First-principles data

Compound; Case; Method; Remark; Result
NH3 on Mo(321) at an initial Cp coverage of 2.4 nm⁻²; slab cell with a surface area of 1.67 nm²; RPBE//rev-vdW-DF2; "the same calculation in rev-vdW-DF2 missed its lab check on clean surfaces; the layer has a lower arrangement that the search missed"; adsorption energy, with more negative values meaning stronger binding -0.03 eV
Al(CH3)2Cl adsorbate on Rh(100); -; rev-vdW-DF2; "this method missed its lab check; some starts fell apart, so it may be short-lived"; "adsorption energy, with more negative values meaning stronger binding -2.24 eV; E_f (vs. Al(s), CH4(g), HCl(g), H2(g)) -2.09 eV"
CH3CH2I on Ir(111) with 4.8 preadsorbed I atoms per nm²; slab cell with a surface area of 1.03 nm²; RPBE//rev-vdW-DF2; the same calculation in rev-vdW-DF2 missed its lab check on clean surfaces; "adsorption energy, with more negative values meaning stronger binding 0.58 eV; E_ads − E_ads(clean surface), positive if weaker 0.73 eV"
O2(ad) on a Ru(10-15) slab preloaded with 1.8 C5H4Et groups per nm²; slab cell with a surface area of 1.69 nm²; rev-vdW-DF2; "this method missed its lab check on clean surfaces; an adsorbed state may be short-lived; it may split as it lands"; adsorption energy, with more negative values meaning stronger binding -2.24 eV
AlI3 adsorbed on the Cl-precovered (7.5 nm⁻²), Al/Ni-terminated NiAl(110) surface; slab cell with a surface area of 0.94 nm²; r2SCAN+rVV10//rev-vdW-DF2; "the same calculation in rev-vdW-DF2 missed its lab check on clean surfaces; it may split as it lands"; adsorption energy, with more negative values meaning stronger binding -1.35 eV
Ti(NMe2)4 adsorbed on bare GaN(10-10); molecular adsorption, coverage 1.01 nm⁻²; r2SCAN+rVV10; "not checked against measurements; partly dissociated, with a bond stretched by over 18%"; Ead (negative values indicate attraction to the surface) -4.08 eV
SiMe3(NHSiMe3) adsorbed on bare rutile SnO2(110); coverage 0.78 per nm², intact; ωB97M-V//r2SCAN+rVV10; "not checked against measurements; depends on the slab's thickness; at best metastable, as a reacted form is lower in r2SCAN+rVV10"; Ead (negative values indicate attraction to the surface) -2.45 eV
InCl3 adsorbed on bare monoclinic ZrO2(-111); coverage 0.75 per nm², intact; rev-vdW-DF2//r2SCAN+rVV10; "not checked against measurements; counts from the monomer, though the vapour can be largely dimers"; Ead (negative values indicate attraction to the surface) -2.49 eV